Simulation summary

monoclinic Al4TiO8 (C2/m) by r²SCAN => orientation-averaged linear expansion coefficient α(300 K) 4.5 10⁻⁶/K, mean coefficient of linear thermal expansion from 300 to 1000 K 6.3 10⁻⁶/K, full-QHA average linear expansion coefficient α at 300 K 4.6 10⁻⁶/K, average Gruneisen parameter at 300 K 0.89, (∂P/∂T)_V at 300 K 2.4 MPa/K, zero-point lattice expansion ΔV/V 0.81 % of volume
cubic TiW (Fd-3m) by r²SCAN => orientation-averaged linear expansion coefficient α(300 K) 4.6 10⁻⁶/K, mean coefficient of linear thermal expansion from 300 to 1000 K 4.6 10⁻⁶/K, full-QHA average linear expansion coefficient α at 300 K 4.7 10⁻⁶/K, electronic part of the thermal expansion -0.2 10⁻⁶/K, average Gruneisen parameter at 300 K 1.05, (∂P/∂T)_V at 300 K 2.6 MPa/K